DFT results

Q: What does r²SCAN give for rhombohedral PtGaSi (No. 166)?
A: The E_form is -0.57 eV atom⁻¹.

Q: What does r²SCAN give for Al2GeC (P63/mmc)?
A: The theoretical density is 4.39 g/cm³, the energy relative to competing phases is 100 meV atom⁻¹, the E_coh per atom is 4.70 eV atom⁻¹ and the DOS(EF) is 0.10 per eV per atom.

Task: estimate the derived from a search for surface states (r²SCAN) result for orthorhombic RaAg₂GeS₄ (No. 23) (remark: may differ on a face or cut of like energy).
Answer: semilocal Eg(surface)/Eg(bulk) 100 %

Q: What does GGA-PBEsol give for monoclinic RbY₃Hf₂O₉ (No. 11)?
A: The elastic shear modulus is 66 GPa and the E-modulus is 169 GPa.